crystal & system & functional & remark & ΔE_B(Zn 1s, initial state) with respect to the pristine-film Zn average [eV] & change in the atom's initial-state Zn 1s binding energy on introducing the defect [eV] \\
\hline
amorphous-phase InGaZnO₄ & Zn atom (bonded to 4 O; 3.92 Å from the defect) at an O vacancy (charge 0; the missing O was bonded to 1 In and 3 Ga; nearest metals Ga at 1.8 Å, Ga at 2.3 Å, Ga at 2.3 Å, In at 2.4 Å and Ga at 3.6 Å) & r²SCAN & not checked against measurements; a learned potential made the glass; it may ionize in a larger cell; with the core hole its sign may differ & 0.20 & 0.10 \\